{"compound": "CuAuSn", "space_group": "I4mm, No. 107", "method": "DFT (PBEsol)", "shear modulus (Hill average) [GPa]": 25.65, "Young's modulus (Hill average) [GPa]": 71.42, "elastic constant C11 [GPa]": 113.4, "elastic constant C12 [GPa]": 97.98, "elastic constant C13 [GPa]": 97.84, "elastic constant C33 [GPa]": 229.0}
{"compound": "PbSiGe₂", "space_group": "Pmm2, No. 25", "method": "PET-OMat-S (machine-learned potential)", "shear modulus (Hill average) [GPa]": 27.07, "Young's modulus (Hill average) [GPa]": 68.33, "Poisson's ratio (Hill average)": 0.262, "longitudinal speed of sound in a polycrystal [km/s]": 3.812, "transverse speed of sound in a polycrystal [km/s]": 2.164, "elastic Debye temperature [K]": 237.8}